Computed values

1. ordered Ba<sub>0.5</sub>Ca<sub>0.5</sub>TiO<sub>3</sub> (Imm2): AM05 electron band mass 0.91 m0
2. Ba<sub>2</sub>SrSn<sub>3</sub>O<sub>9</sub> (P2/m), cell parameters taken from Ba<sub>2</sub>SrTi<sub>3</sub>O<sub>9</sub>: DFT-PBEsol electron band mass 0.25 m0
3. 2H-WS2 (P63/mmc): vdW-DF-C09 electron band mass 0.51 m0
4. ordered In<sub>0.75</sub>Al<sub>0.25</sub>N (Pm), (100)-plane biaxial strain: -0.75%: r2SCAN+D4 electron band mass 0.11 m0